diamond (C), substitutional Fe (Fe_C), charge -1, spin 1/2, about C3v symmetry, nucleus: C with 4 C at 1.54 to 1.55 Å, 3.04 Å from the atom with the most spin, mean of 3 alike by PBEsol on HSE06 geometries → ¹³C Fermi contact term a 7.08 MHz, anisotropic ¹³C HFC A_aniso (A∥ = A_iso + 2A_aniso) 0.64 MHz, net spin within the atom's Voronoi cell 0.003 electrons
4H-SiC in P6₃mc, No. 186, substitutional Os on the Si site (Os_Si), 4H polytype, charge +1, spin 1/2, on the quasi-cubic site of Si, about Cs symmetry, nucleus: C with 4 Si at 1.87 to 1.89 Å, 4.38 Å from the atom with the most spin, mean of 2 alike by DD-PBE0 on HSE06 geometries → ¹³C Fermi contact term a 2.08 MHz, anisotropic ¹³C HFC A_aniso (A∥ = A_iso + 2A_aniso) 0.93 MHz, net spin within the atom's Voronoi cell 0.008 electrons